DFT results

PBEsol+D3(BJ) predicts that a rock-salt ZnO(110) slab (12.1 Å film) has an IP of 4.94 eV. Measurements on ZnO (P63mc) find an ionisation energy of 7.82 eV (photothreshold).
GGA-PBEsol predicts that the (0001) surface of ilmenite CdSnO3 (R-3) (5.0 Å film) has an IP of 6.14 eV.
HSE06@PBE predicts that a 2D slab of BiSbSeTe2 (C2/m) (1 layer) has an IP of 5.31 eV.
PBE+D3(BJ) gives a 2D slab of ordered SnS1.4Se0.6 (Cm) (1 layer) (remark: doubtful) an IP of 6.18 eV.